First-principles data

A neutral vacancy on the yttrium sublattice (VY) (next to 3 S and 3 Se) in Y₃SeS₂ in No. 164 (24-atom cell, from the pure elements) was studied in rev-vdW-DF2 (remark: doubtful: it includes the strain energy of another functional's geometry), where its defect formation enthalpy ΔHf equals 1.07 eV.
A neutral Co-on-Ir antisite in TiIrCo6 in P4/mmm (32-atom cell, from the pure elements) was studied in SevenNet-l3i5 (machine-learned potential), where its defect formation enthalpy ΔHf equals -0.22 eV.